Q: What does r2SCAN+rVV10 give for the reaction Cl* + H* → HCl(g) (recombinative desorption) at the two atoms of one dimer (C-Cl and C-H) on otherwise H-covered diamond(001)-2×1 (surface cell area 1.01 nm²) (remark: the saddle covers only part of the step)?
A: The R(Cl-H) in the transition-state geometry, new bond is 2.00 Å, the R(C-H) in the transition-state geometry, bond broken is 1.13 Å, the R(C-Cl) in the transition-state geometry, bond broken is 3.56 Å and the lower bound on ν_imag at the transition state is 68 cm⁻¹.

Task: estimate the PBEsol on rescaled r2SCAN geometries result for an unsupported (100) film with a thickness of 0.5 nm, made of Ta (No. 229) (3 monolayers) (remark: not checked against measurements).
Answer: energy per atom relative to the bulk crystal at 0 K 1.226 eV/atom and excess energy normalized by the nominal surface area at 0 K 2.73 J/m^2

Task: estimate the r2SCAN on r2SCAN+rVV10 geometries result for a surface O atom (bonded to 3 Hf; 1.8 Å below the surface's top heavy atom; one of 4 alike) of monoclinic HfO₂(001) after amination, with bridge-bonded NH₂ at 3.8 nm⁻² and bridge-bonded OH at 3.8 nm⁻² (remark: the surface is metastable, as it has a lower form).
Answer: ground-state Bader charge of O -1.32 e and O Bader charge (core-hole state, incl. hole charge) -0.79 e

Q: What does transition-state theory on rev-vdW-DF2//r2SCAN+rVV10 give for the reaction Hf(MeCp)2Me(OMe) → C14H19HfO* + H* (by C-H scission; Hf(MeCp)2Me(OMe) = methoxo(methyl)bis(methylcyclopentadienyl)hafnium) at a full inhibitor layer of butylphosphonic acid (bound by BuPO3H2 → PC4H10O3* + ½ H2; 5.7 per nm²) on Ru (0001), bare (1.57 nm² supercell, gas pressure 10 Pa) (remark: not checked against measurements; a surface atom is drawn up, over an unknown barrier; from a constrained structure, not a true saddle; the final products' energy is unknown; the reference layer relaxed to a lower form; with estimated vibrations)?
A: The log10(net TOF / s⁻¹) at 150 °C, without competing reactions is -91.4, the log10(net TOF / s⁻¹) at 250 °C, without competing reactions is -74.8 and the log10(net TOF / s⁻¹) at 350 °C, without competing reactions is -63.5.

Task: estimate the B2GP-PLYP-D3(BJ)//ωB97X-D3(BJ) result for the gas-phase dissociative electron attachment e⁻ + SnBr3I → SnBr2I + Br⁻ (remark: not checked against measurements).
Answer: thermodynamic threshold energy at 0 K -0.34 eV

Task: estimate the rev-vdW-DF2 result for an ordered monolayer of the alkyne C8H6 (R-C≡CH → RCC* + ½ H2, R = phenyl) on bare (110)-oriented tungsten surface (remark: this kind of calculation missed its lab check).
Answer: most favourable monolayer density in terms of energy per molecule (of 3.54, 4.04 and 4.72) 3.54 molecules/nm²

Task: estimate the optB88-vdW//r2SCAN+rVV10 result for pentakis(dimethylamido)tantalum adsorbed on Cu (111), bare (0.88 nm² surface unit cell) (remark: not checked against measurements; crowded by its periodic images).
Answer: E_ads of the molecule (negative = bound) -1.34 eV

Q: What does ωB97X-D3(BJ) give for gaseous GeFBr (name: bromofluorogermylene)?
A: The zero-point energy is 0.073 eV.

Q: What does a mean-field microkinetic model on rev-vdW-DF2 (worse than guessing on published processes) give for thermal (plasma-free) ALD of Rh on Rh(111), RhCl₃ + HCOOH chemistry (doses: 10 Pa for 2 s then 100 Pa for 10 s, with 5 s purges) (remark: this model missed its lab check; self-limited growth; growth may be false, as a reactant would probably just condense)?
A: The net growth per cycle (GPC) of Rh at 200 °C is 1.3 atoms/nm².

Q: What does r2SCAN give for an In atom (bonded to 5 O; 2.70 Å from the defect) at interstitial H (charge +1; as a hydroxyl; nearest metals Zn at 2.4 Å, Zn at 2.6 Å, Zn at 2.6 Å, In at 2.7 Å and Zn at 2.8 Å) in a-In-Zn-O (cation ratio In:Zn = 1:2) (remark: not checked against measurements; a learned potential made the glass; without the cell's charged background, about 0.2 eV higher per unit of positive charge; with the core hole its sign may differ)?
A: The initial-state In 1s binding energy relative to the average for indium in the defect-free film is 0.24 eV and the In 1s binding energy shift in the initial-state approximation, relative to the same atom without the defect is 0.10 eV.

Q: What does transition-state theory on rev-vdW-DF2//r2SCAN+rVV10 give for the etch step (*Si)3Si(CH3) + H2O(g) + H2O(g) → (*Si)3Si(OH) + CH4(g) + H2O(g) (H2O replacing CH3, with a second H2O as the proton's relay) on fully CH₃-capped Si(111) (1:1 ratio of CH₃ to top-layer Si) (1.15 nm² supercell) (remark: r2SCAN+rVV10 missed its lab check on barriers)?
A: The log10 of the forward rate constant (s⁻¹) at 25 °C, starting from the adsorbed reactant is -42.4, the log10 of the forward rate constant (s⁻¹) at 250 °C, starting from the adsorbed reactant is -20.8 and the log10 of the forward rate constant (s⁻¹) at 600 °C, starting from the adsorbed reactant is -9.4.

Task: estimate the r2SCAN+rVV10 result for a gain peak (mostly the O-H stretch of weakly hydrogen-bonded OH bonded to Si; the lower in wavenumber of 2 such) in the infrared difference spectrum (after less before, reacting groups only, field normal to the surface, 20 cm-1 line width) of the step Hf-O-H* + ZrCl4 → Hf-O-ZrCl3* + HCl (earlier: HfCl4 binds at O-H and loses Cl as HCl, then H2O replaces the grafted group's Cl with OH, releasing HCl (three times)) on α-cristobalite SiO2(101) with 4.9 single silanols per nm² (1.6 nm² cell) (remark: such values missed their lab check in r2SCAN+rVV10; the product may have lower forms).
Answer: band position (harmonic approximation) 3634 cm⁻¹

Task: estimate the PBEsol + Boltzmann transport with a constant mean free path result for Pt5ZnP (P4/mmm) (r2SCAN structure) (remark: the same calculation in r2SCAN missed its lab check).
Answer: weak-field ordinary Hall coefficient at 295 K with the magnetic field along the a axis 5.36 ×10⁻¹⁰ m³/C, ordinary Hall resistivity per unit field ρ_H/B at 295 K for weak B along c (negative for electron-like conduction) 2.03 ×10⁻¹⁰ m³/C and ordinary Hall coefficient R_0 in the weak-field limit at 295 K, averaged over directions (negative for electron-like carriers) 4.25 ×10⁻¹⁰ m³/C

Q: What does scalar-relativistic MP2 give for the Na + Sr system (two neutral atoms in free space) (state: lowest found, energy reference: free atoms) (remark: not checked against measurements)?
A: The E_int at R = 2.2 Å is 2.885 eV, the E_int at R = 2.4 Å is 1.931 eV, the E_int at R = 2.6 Å is 1.245 eV, the E_int at R = 2.8 Å is 0.759 eV, the E_int at R = 3 Å is 0.431 eV and the E_int at R = 3.25 Å is 0.186 eV.

Q: What does a collision-limit estimate on ωB97M-V//PBE0-D3(BJ) give for the gas-phase reaction HfCp(OiPr)3 → HfCp(OiPr)2 + OiPr (remark: not checked against measurements)?
A: The log10(k∞,max/s⁻¹) at 200 °C is -32.0, the log10(k∞,max/s⁻¹) at 300 °C is -22.8 and the log10(k∞,max/s⁻¹) at 400 °C is -16.3.

Task: estimate the PBE0-D3(BJ) result for gaseous GeI (remark: spin-orbit coupling is treated only roughly).
Answer: molecular dipole moment 1.37 D, E_HOMO -5.20 eV, computed ΔE_HOMO-LUMO 1.95 eV, ZPE 1.5 kJ mol⁻¹, S⦵(298 K) 265 J/(mol K) and wavenumber of the strongest IR-active mode in the harmonic approximation 243 cm⁻¹

Task: estimate the ωB97M-V//r2SCAN+rVV10 result for SiPh(OMe)3 adsorbed on 4H-SiC(0001), with one OH on each top Si atom (coverage 0.56 per nm², intact) (remark: not checked against measurements; an idealized termination).
Answer: adsorbate binding energy E_b (more negative = stronger binding) -1.04 eV

Q: What does HSE06 + transition-state theory with r2SCAN prefactors give for oxygen vacancy in amorphous mixed In–Zn oxide, metal ratio In:Zn = 1:3 (sample-averaged) (remark: a learned potential made the glass; not checked against measurements)?
A: The common logarithm of the defect's effective diffusion coefficient in cm² s⁻¹, 100 °C, E_F = E_C, trapping at charge 0 included is -18.5, the common logarithm of the defect's effective diffusion coefficient in cm² s⁻¹, 200 °C, E_F = E_C, trapping at charge 0 included is -14.8, the common logarithm of the defect's effective diffusion coefficient in cm² s⁻¹, 300 °C, E_F = E_C, trapping at charge 0 included is -12.5 and the common logarithm of the defect's effective diffusion coefficient in cm² s⁻¹, 400 °C, E_F = E_C, trapping at charge 0 included is -10.8.

Q: What does HSE06 on r2SCAN geometries give for an O atom (bonded to 3 Ga; 3.39 Å from the defect) (the lower in coupling of 2 such) at interstitial H (charge -1; as a hydroxyl; nearest metals Ga at 2.0 Å, Ga at 2.5 Å, Ga at 2.5 Å, Ga at 3.1 Å and Ga at 3.7 Å) in amorphous Ga₂O₃ (remark: such values missed their lab check; a learned potential made the glass; metals trap two of the electrons, and in HSE06 such forms are almost never as stable as charge +1)?
A: The C_Q(¹⁷O) is 5.78 MHz.

Task: estimate the r2SCAN result for an In atom (bonded to 6 O; 2.70 Å from the defect) at an O vacancy holding two H (charge +2; as one H on metal and a hydroxyl; the missing O was bonded to 2 In, 1 Ga and 1 Zn; nearest metals Ga at 1.9 Å, Zn at 2.4 Å, In at 2.7 Å, In at 3.0 Å and In at 3.7 Å) in amorphous In-Ga-Zn oxide (In:Ga:Zn = 3:2:1) (remark: not checked against measurements; a learned potential made the glass; without the cell's charged background, about 0.2 eV higher per unit of positive charge; with the core hole its sign may differ).
Answer: initial-state In 1s binding energy relative to the average for indium in the defect-free film 0.04 eV and In 1s binding energy shift in the initial-state approximation, relative to the same atom without the defect 0.29 eV

Task: estimate the LDA result for wurtzite AlN with 6.25% Zn and 2.08% W on the cation sublattice (unstressed, one Al₄₄Zn₃WN₄₈ SQS, uniform polarity inversion across the flat-layer hexagonal state) (remark: not checked against measurements).
Answer: polarization switching barrier 175.1 meV per formula unit, energy of the switched state referenced to the as-built state, dopants staying on the same sites -5.3 meV per formula unit and switched charge density along c divided by two (P_s) 134.2 μC/cm2

Task: estimate the RPBE result for the rock-salt TiC(001) / bcc Mo(110) junction (bottom-to-top order, 5:7 surface-cell match, maximum strain 1.5%, 9° twist between close-packed rows of successive crystals) (remark: the same calculation in r2SCAN missed its lab check; an idealized interface).
Answer: work of adhesion W_ad of the TiC (lower)/Mo (upper) interface 2.92 J/m^2

Q: What does PBE0-D3(BJ)//ωB97X-D3(BJ) give for gaseous SiMeF (name: fluoro(methyl)silicon) (remark: not checked against measurements)?
A: The vertical IP is 8.95 eV, the first adiabatic ionization energy is 8.64 eV, the EA (vertical) is 0.40 eV and the vertical detachment energy of the anion is 0.62 eV.

Q: What does LAK on r2SCAN geometries give for the 96 O atoms in a-InGaZnO (In:Ga:Zn = 3:1:2) (quenched structure 7, no defects) (remark: such values missed their lab check; a learned potential made the glass)?
A: The average absolute nuclear quadrupole coupling constant C_Q of ¹⁷O across all sites is 2.88 MHz, the site-averaged magnitude of the ¹⁷O NMR quadrupolar coupling C_Q (29 sites with 3 metal atoms in the first coordination shell) is 3.95 MHz and the site-averaged magnitude of the ¹⁷O NMR quadrupolar coupling C_Q (67 sites with 4 metal atoms in the first coordination shell) is 2.41 MHz.